Simulation summary

the transition state of the gas-phase ligand exchange ZrHF3 + SiH4 → ZrH2F2 + SiH3F, singlet path by ωB97X-D3(BJ) -> Si-F distance (forming bond) 1.80 Å, Si-F Mayer bond order (forming bond) 0.66
exchange reaction PtF₆(g) + SiH(CH₃)₃(g) → PtHF₅(g) + SiF(CH₃)₃(g) by ωB97X-D3(BJ) -> Si-F distance (new bond in the second product) 1.62 Å, Si-F Mayer bond order (new bond in the second product) 1.07, Hirshfeld charge on the Si in the second product 0.45 e